Computed values

| Crystal | Space group | System | experiment | Theory | Calculated band gap [eV] |
|---|---|---|---|---|---|
| ZrCu4Al | F-43m | - | - | r2SCAN meta-GGA | 0.00 |
| ordered Si0.5Sn0.5 | R-3m | - | - | DFT (PBEsol) | 0.34 |
| Zn2GeTe4 | I-4 | - | - | HSEsol | 0.94 |
| K2AgNbO4 | I-4 | - | - | HISS+SOC | 4.47 |
| Bi2Se2IBr | Pm | [001] axis strained by +2.4%, remaining dimensions unchanged | - | DFT-LDA | 0.99 |
| Ag2CdSiSSe3 | Cm | biaxially strained by -1% in the (001) plane | - | DFT-LDA | 0.24 |
| NbMo4Si | Amm2 | -1% [001] uniaxial strain | - | r2SCAN+SOC | 0.00 |
| wurtzite cadmium monosulfide | - | under 6 GPa pressure | CdS (greenockite, P63mc) at ambient pressure: band gap 2.4 eV | DFT (PBEsol) | 1.21 |